tetragonal Al4Co4Ir2NiPtTi4 (space group I-42m) by DFT (PBEsol) => atomic volume 13.0 Å³/atom
rhombohedral Co2La2Si (space group R-3m) by hybrid DFT (HSE06) => atomic volume 24.2 Å³/atom